Calculated properties

- Ti4GeC2Bi (P-6m2), neutral point defect Ti_Bi, 32-atom cell, from the pure elements: SevenNet-0 (machine-learned potential) formation energy -0.01 eV
- Y2InAlN4 (Pm), neutral point defect V_N (site 4 of 4), 32-atom cell, from the pure elements: MACE-MPA-0 (machine-learned potential) formation energy 2.29 eV
- ScIr2NiB (P4/mmm), neutral point defect B_Ni, 30-atom cell, from the pure elements: r2SCAN meta-GGA formation energy 0.26 eV
- RuFeP4 (P2/m), neutral Ru-on-Fe antisite, 24-atom cell, from the pure elements: HSE06 hybrid DFT (remark: doubtful: it includes the strain energy of another functional's geometry) formation energy -1.76 eV
- Sr2PtAl (R3m), neutral Sr interstitial, 28-atom cell, from the pure elements: SG4 (remark: doubtful: it includes the strain energy of another functional's geometry) formation energy 1.54 eV
- In4Ga2As5Sb (P1), neutral point defect V_Ga (site 2 of 2), 24-atom cell, from the pure elements: vdW-DF3-opt1 (remark: doubtful: it includes the strain energy of another functional's geometry) formation energy 1.95 eV
- Cu4Hf3Sn4 (I-42m), neutral point defect V_Hf (site 2 of 2), 33-atom cell, from the pure elements: DFT (PBEsol) formation energy 2.88 eV
- Hf3Ge (P1), neutral point defect V_Hf (next to 3 Ge and 10 Hf), 32-atom cell, Hf-rich: DFT-LDA (remark: doubtful: it includes the strain energy of another functional's geometry) formation energy 3.39 eV